Simulation summary

formula	space group	system	method	remark	result
SiH3CH3* on Si-terminated IrSi(011) (b < a < c) at a preadsorbed Cl coverage of 8.9 nm⁻²	-	in-plane cell area 1.57 nm²	r²SCAN+rVV10//rev-vdW-DF2	the same calculation in rev-vdW-DF2 missed its lab check on clean surfaces	binding energy to the surface (negative if bound) -0.26 eV
C	Fd-3m, No. 227	defect pair of sulfur at a substitutional site and a hydrogen interstitial (S_C–H_i), charge 0, spin 1/2, about Cs symmetry, nucleus: C with 3 C at 1.47 to 1.55 Å and 1 S at 1.71 Å, 1.71 Å from the atom with the most spin, mean of 2 alike	r²SCAN on HSE06 geometries	in a test radical the isotropic part was over 25% off the all-electron value	¹³C Fermi contact term a 64.4 MHz; b(¹³C) (where A∥ = a + 2b) 6.85 MHz
amorphous In-Ga-Zn-O (In:Ga:Zn = 1:4:1)	-	O atom (bonded to 1 In and 2 Ga; 3.04 Å from the defect) at interstitial H (charge -1; as a hydroxyl; nearest metals Ga at 2.5 Å, In at 2.7 Å, In at 2.8 Å, In at 3.2 Å and Ga at 3.2 Å)	LAK on r²SCAN geometries	such values missed their lab check; a learned potential made the glass; metals trap two of the electrons, and in HSE06 such forms are almost never as stable as charge +1	nuclear quadrupole coupling constant C_Q of ¹⁷O 5.42 MHz
orthorhombic antipolar ZrO2 (space group No. 61, Pbca) containing gallium on 6.25% of its cation sites and charge-balancing oxygen vacancies on 1.56% of its O sites	-	epitaxially strained to the (111) plane of the polar phase at -1% biaxial strain, in its own lowest-energy orientation, single Zr30Ga2O63 SQS	r²SCAN+rVV10	-	volume per cation 33.10 Å3; mean of the two in-plane normal stresses (positive in tension) -3.3 GPa
(10-10)-oriented AlN whose outermost Al atoms each carry one OH and whose outermost N atoms each carry one H	-	surface O atom (bonded to H and Al, and to Si of the adsorbate; donating an H bond to O; level with the adsorbate-free surface's top heavy atom) beside intact adsorbed SiH2Cl2, surface coverage 1.08 nm⁻²	r²SCAN ΔSCF on r²SCAN+rVV10 geometries	its lab check passed, but had no case like this; the surface is metastable, as it has a lower form	O 1s binding energy (referenced to the vacuum level of the adsorbate-free surface, calibrated to one measured line) 537.71 eV
N_O defect near the interface between amorphous Al2O3 and the amorphous InGaZnO4 beneath it	-	a-InGaZnO4 side of interface 2, d = 0.6 Å	HISS	one site in one model; a metastable level in HSE06; includes a wider rearrangement of the stack; an unsure charge correction; the same calculation in HSE06 missed its lab check	defect level (+3/+2) above EV of a-InGaZnO4 2.08 eV; defect level (+2/+1) above EV of a-InGaZnO4 1.42 eV
solid C12H27S3Sb (SMILES CC(C)(C)[S][Sb]([S]C(C)(C)C)[S]C(C)(C)C)	-	molecular crystal, space group P63, 2 formula units per primitive cell, an ordered model of a disordered crystal	rev-vdW-DF2	-	lowest optical phonon frequency at Γ 38 1/cm
ScCp2Cl adsorbed on Al/Sc-terminated Al3Sc(111) precovered with 6.9 CH3 per nm²	-	2.03 nm² cell	rev-vdW-DF2	-	Bader net charge Q_ads -0.08 e; ΔΦ (after minus before adsorption) 0.18 eV; maximum harmonic vibrational wavenumber of the adsorbate 3160 1/cm
a single Cr adatom on TiN(111), with a full layer of O in the places of the next N	-	-	r²SCAN+rVV10	an idealized termination	nearest O neighbor distance at the minimum-energy binding site 2.05 angstrom; adsorption height at the most stable site, measured from the clean surface's topmost atom 1.27 angstrom; Bader charge at the preferred adsorption site 1.16 e; absolute value of the Hirshfeld-projected spin moment on the adatom, most stable site 4.14 μB
amorphous SiO2 with an areal fluorine density of 4.1 atoms/nm²	-	etch step (*O)2SiF2 + H2O(g) → (*O)SiF2(OH) + *OH (H2O breaking the Si-O back bond; once the site has reacted with 1 HF), attack on the 1.60 Å bond of the Si with pre-reaction bonds to F (1.56, 1.57 Å) and O (1.60, 1.60 Å), in a cell of 1.45 nm²	rev-vdW-DF2//r²SCAN+rVV10	not checked against measurements; one patch of a glass that a learned potential made; one site of one small amorphous model; the surface is metastable, as it has a lower form	E_ads = E(surface + reactant) − E(surface) − E(reactant) -0.40 eV; ΔE (separated reactants → product) -0.39 eV; ΔEr for the best of the sites examined (separated reactants to product) -0.42 eV
CH3OH* → CH2OH* + H* on acac-precovered Mo(321) (1.8 acac/nm²)	-	1.67 nm² cell, acac: acetylacetonate	optB88-vdW//rev-vdW-DF2	not checked against measurements; the layer has a lower arrangement that the search missed	reaction energy relative to isolated adsorbed species, without coadsorbate interactions -0.43 eV
cubic Sc2O3	Ia-3, No. 206	bromine-on-oxygen substitution (BrO), Δμi = 0 for all elements, relative to the elemental phases	rev-vdW-DF2 with HSE06 band edges	not checked against measurements	energy of defect formation with the Fermi level at the gap centre 5.30 eV; ground-state defect charge for EF − EV = Eg/2 1 e
(-111)-oriented monoclinic HfO2 after surface hydroxylation (2.3 × 10¹⁴ terminal and 2.3 × 10¹⁴ bridging OH groups/cm²)	-	C atom (bonded to O and 3 C; one of 4 alike) of intact adsorbed Hf(OtBu)4, surface coverage 0.57 nm⁻²	PBEsol ΔSCF on r²SCAN+rVV10 geometries	not checked against measurements	core-level C 1s binding-energy shift (relative to C bonded to O and 3 C in gaseous Hf(OtBu)4) -0.38 eV
reaction Al(N(CH3)2)* → Al* + N(CH3)2* on Al/Rh-terminated RhAl(110) precovered with 5.9 P per nm²	-	in-plane cell area 1.01 nm²	r²SCAN+rVV10//rev-vdW-DF2	the same calculation in rev-vdW-DF2 missed its lab check on clean surfaces' barriers; the surface itself rearranges; the barrier may be too high, as the path starts above the reactants' lowest state	barrier height from the adsorbed reactant to the transition state 1.38 eV; reverse barrier height, Eb,rev, from products at infinite separation on the surface 0.31 eV
bare tetragonal SrTiO3(001), SrO-ended	-	ordered monolayer of the thiol C6H6S (R-SH → RS* + H*, R = phenyl, H* on a surface anion), 1-molecule cell, 3.3 molecules/nm²	optB88-vdW on rev-vdW-DF2 geometries	not checked against measurements	energy change per molecule on reaction of the gas with the uncoated surface (negative if energy is released) -1.89 eV
gas-phase abstraction reaction Al(CH3CH(CH3)O)(CH3)2 + CF3 → Al(CH3CH(CH2)O)(CH3)2 + CHF3	-	-	transition-state theory with Eckart tunneling on r²SCAN-D4//ωB97X-D3(BJ)	-	log10 k at 100 °C (high-pressure limit, k in cm³ molecule⁻¹ s⁻¹) -16.6; log10 k at 200 °C (high-pressure limit, k in cm³ molecule⁻¹ s⁻¹) -16.4; log10 k at 300 °C (high-pressure limit, k in cm³ molecule⁻¹ s⁻¹) -16.2; log10 k at 400 °C (high-pressure limit, k in cm³ molecule⁻¹ s⁻¹) -16.0
wurtzite Al0.67Sc0.33N(0001) film sandwiched between two Mo(110) electrodes under short-circuit boundary conditions	-	8 cation planes thick, ordered alloy with zigzag chains of the rarer cation, bcc Mo strained to fit the film, abrupt single-domain model, with Nb in place of the metal of the electrode's first plane at its top interface, at the bottom electrode	TASK on r²SCAN+rVV10 geometries	the same calculation in r2SCAN+rVV10 missed its lab check; includes any change in the interface's bonding	ferroelectric modulation of the electron barrier height (polarisation away from minus towards the electrode) -0.43 eV
surface reaction CH2CHCH(CH2)O* + O* ⟶ CH2CCH(CH2)O* + OH* on the Ir(100) slab	-	-	optB88-vdW//rev-vdW-DF2	the same calculation in rev-vdW-DF2 missed its lab check	activation energy Ea (reference: reactants adsorbed separately) 1.21 eV
gas-phase dissociation NbHEt4 → NbEt4 + H	-	-	r²SCAN-D4//ωB97X-D3(BJ)	not checked against measurements	bond dissociation energy (BDE) at 0 K 2.38 eV
4H-SiC	P6_3mc, No. 186	rhenium-on-carbon substitution (ReC), 4H, C(k) site, q = +3, off-center Re, no phonon-carrier scattering, n_def = 1×10²⁰ cm⁻³, orientational average	r²SCAN + T-matrix and Boltzmann transport	this method missed its lab check on dopants that give free carriers; the defect's scattering is probably a little low	κ_lat at 300 K with the defect modeled as a pure force-constant perturbation 214 W/mK
GaMe3 adsorbed on bare rutile GeO2(110)	-	coverage 0.93 × 10¹⁴ cm⁻², molecular state	r²SCAN+rVV10	at best metastable, as a reacted form is lower in r2SCAN+rVV10	shortest Ga_ads–O_surf bond distance 2.18 angstrom; maximum change in Ga–C bond length upon adsorption 0.068 angstrom; maximum change in C–H bond length upon adsorption 0.018 angstrom
rock-salt TaN(111)–fcc Ir(111) boundary where TaN ends in a plane of N atoms	-	bottom-to-top order, 3:4 surface-cell match, maximum strain 0.5%, 30° twist between close-packed rows of successive crystals	PBEsol	the same calculation in r2SCAN missed its lab check; an idealized interface; a layer is distorted or partly rebuilt; counted to the lower form of the bare face	work of adhesion per unit area for iridium atop TaN 2.85 J m⁻²
amorphous InGaO_x (In/Ga = 1/2)	-	O atom (bonded to 2 Ga; to 1 In and 2 Ga without the defect; 2.67 Å from the defect) at an O vacancy holding one H (charge -1; as H on metal; the missing O was bonded to 2 In and 1 Ga; nearest metals Ga at 1.6 Å, In at 2.4 Å, In at 2.5 Å, Ga at 3.2 Å and Ga at 3.4 Å)	HSE06 on r²SCAN geometries	such values missed their lab check; a learned potential made the glass; metals trap two of the electrons, and in HSE06 such forms are almost never as stable as charge +1; includes a lasting rearrangement of the glass	nuclear quadrupole coupling constant C_Q of ¹⁷O -6.84 MHz
borophosphosilicate glass with three B and two P to 14 Si (modelled as Si28B6P4O75)	-	one NO molecule, at one cell's bottleneck, in a ring of 7 Si, 1 B, 1 P and 9 O atoms, centred 2.21 Å from the nearest atom of the undisturbed glass, closest contact N to B 2.52 Å, at the transition state	r²SCAN+rVV10	the glass is a bond-switching model; the search can miss sites where the gas takes an electron or reacts	overall charge on the molecule by Bader partitioning -0.01 e; guest-to-free-molecule spin moment ratio 0.96; separation of the bonded atoms in the molecule 1.164 angstrom; largest shift in position of a host atom 0.44 angstrom; glass strain energy 0.27 eV